Formula & Space group & Method & Remark & Result \\
\hline
LaFeO4 & I4_1/amd & r2SCAN+U & - & average spin moment per Fe atom including induced moments 3 Bohr magnetons \\
CaCuO2 & Cmmm & r2SCAN & - & average spin moment per Cu atom including induced moments 0.68 Bohr magnetons \\
TiNb3 & Fm-3m & r2SCAN & - & average spin moment per Ti atom including induced moments 0.80 Bohr magnetons \\
Li2EuSiSe4 & I-42m & r2SCAN+U & - & average spin moment per Eu atom including induced moments 6.99 Bohr magnetons \\
K3NaFe2O8 & P-3m1 & r2SCAN+U & - & average spin moment per Fe atom including induced moments 2 Bohr magnetons \\
BaRhRuO6 & P312 & r2SCAN & - & average spin moment per Rh atom including induced moments 0.86 Bohr magnetons; average spin moment per Ru atom including induced moments 1.85 Bohr magnetons \\
DyFeO3 orthoferrite & - & r2SCAN & - & average spin moment per Fe atom including induced moments 4.73 Bohr magnetons \\
CsTlTcF6 & P42nm & r2SCAN & Some of its fitted couplings may be false, so none of these values can be relied on & average spin moment per Tc atom including induced moments 3 Bohr magnetons \\
TiNbO4 & P2_1/c & r2SCAN+U & - & average spin moment per Ti atom including induced moments 1 Bohr magnetons \\
NaAgZr2F11 & P-1 & r2SCAN & - & average spin moment per Ag atom including induced moments 1 Bohr magnetons \\
EuMg5As4 & P-3m1 & r2SCAN+U & - & average spin moment per Eu atom including induced moments 6.99 Bohr magnetons \\
Cu3Sn4O12 & Im-3 & r2SCAN & - & average spin moment per Cu atom including induced moments 0.33 Bohr magnetons \\